Computed values

| Compound | Case | Theory | Remark | Result |
|---|---|---|---|---|
| crystalline AlSb (F-43m) containing 6.25 C_Sb impurities per hundred Sb sites (1.1×10²¹ cm⁻³) | periodic array of neutral dopants, at the undoped r2SCAN+rVV10 lattice, no spin-orbit coupling | r2SCAN | not checked against measurements | energy separation of the L valley from the lowest conduction band minimum in the undoped crystal 0.229 eV; energy of the Γ valley above the CBM (undoped) 0.626 eV |
| heavily doped GaAs (F-43m) with 3.12% substitution of As by Cl ([Cl] = 6.9×10²⁰ cm⁻³) | periodic array of neutral dopants, at the undoped r2SCAN lattice, site symmetry mm2, no spin-orbit coupling | HSE06 on r²SCAN geometries | not checked against measurements | energy separation of the L valley from the lowest conduction band minimum in the undoped crystal 0.411 eV; change in L-valley energy upon doping, measured from the conduction band edge -0.101 eV |